PdZn3 [Pmmn, #59] was studied in DFT-r2SCAN, where its volume-normalized absorption cross section of a small nanosphere in water (400–700 nm) equals 23 μm²/μm³ and its volume-normalized absorption cross section of a small nanosphere in water (700–1350 nm) equals 2.8 μm²/μm³. Within DFT-r2SCAN, Ho4NiGa12 [Im-3m, #229] is found to have a volume-normalized absorption cross section of a small nanosphere in water (400–700 nm) of 10 μm²/μm³ and a volume-normalized absorption cross section of a small nanosphere in water (700–1350 nm) of 3.4 μm²/μm³. Ni5Si2P3 [Pbca] was studied in DFT-r2SCAN, where its volume-normalized absorption cross section of a small nanosphere in water (400–700 nm) equals 14 μm²/μm³ and its volume-normalized absorption cross section of a small nanosphere in water (700–1350 nm) equals 4.8 μm²/μm³. Ni3Ir2Ga3 [Cmmm, #65] was studied in DFT-r2SCAN, where its volume-normalized absorption cross section of a small nanosphere in water (400–700 nm) equals 18 μm²/μm³ and its volume-normalized absorption cross section of a small nanosphere in water (700–1350 nm) equals 4.2 μm²/μm³.